Relaxed structures from a DFT study of the gas-phase ligand exchange WH3(O)Cl + SiH4 → WH4(O) + SiH3Cl

They can include metastable forms and fragments. Learned potentials proposed many of the starting structures.

The products' complex (1 Cl, 7 H, 1 O, 1 Si and 1 W atoms, singlet), relaxed in ωB97X-D3(BJ):
11
pbc="F F F"
W -0.35 0.235 1.13
Cl 0.844 -2.134 -2.391
H 0.328 0.715 2.613
H 0.707 -0.925 1.855
H -0.216 1.916 1.402
O -1.931 -0.159 1.495
Si 0.245 -0.329 -1.575
H -0.235 1.164 -0.381
H -1.116 -0.114 -2.091
H 0.42 -0.991 -0.111
H 1.305 0.623 -1.945

The products' complex (1 Cl, 7 H, 1 O, 1 Si and 1 W atoms, singlet), relaxed in ωB97X-V:
11
pbc="F F F"
W -0.348 0.224 1.111
Cl 0.83 -2.136 -2.321
H 0.348 0.694 2.584
H 0.715 -0.928 1.817
H -0.206 1.902 1.377
O -1.926 -0.186 1.478
Si 0.234 -0.305 -1.555
H -0.245 1.16 -0.379
H -1.113 -0.091 -2.113
H 0.403 -0.964 -0.066
H 1.31 0.629 -1.934
